Simulation summary

cubic perovskite SrSiO3 by B3PW91 (remark: without LO-TO splitting) -> highest Γ-point phonon frequency 632 cm^-1
FrK2F3 in P-3m1 by LAK (remark: doubtful) -> m_h* (harmonic average over directions) 3.959 mₑ
Ba4Sr2Te3S3 in Cm by DFT-r2SCAN -> ΔE_f -2.2 eV per atom
NaInP2Se3S3 in P1 by rev-vdW-DF2 -> calculated energy band gap 1.4 eV
tetragonal SrTiO3, +3.6% shear strain between [110] and [001] by r2SCAN+rVV10 -> strain energy 5.366 meV per atom, shear stress σ_s 4.181 GPa
TiFeNiSi2 in I-4m2 by optPBE-vdW -> density of states within about 0.2 eV of the Fermi energy 0.696 states/eV per atom, VRH shear modulus G 77.96 GPa, Young's modulus E in the Hill approximation 202.6 GPa, single-crystal elastic constant C11 245.7 GPa, single-crystal elastic constant C12 126.5 GPa, single-crystal elastic constant C13 117.4 GPa
TiGeO4 in F-43m by DFT-HSE06 (remark: doubtful: it includes the strain energy of another functional's geometry) -> ΔH_mix relative to TiO2 (Fd-3m) and GeO2 (Fd-3m) -49.43 meV per atom
CdSnS2 in Amm2, on the lattice of PbSnS2 by rVV10 -> lowest optical phonon frequency at Γ (imaginary shown as negative) -97.08 cm^-1